First-principles data

We ran RPBE on r²SCAN geometries on Sn-for-Ni substitution in amorphous Ni50Ta50 (arithmetic mean over sites) (remark: the same calculation in r2SCAN missed its lab check; a learned potential made the glass; only 1 site gave a value; sites were chosen for an easy hop of the host's atom) and found that its activation energy of the vacancy hop relative to that of Ni itself (difference in barriers minus vacancy binding) is 0.42 eV.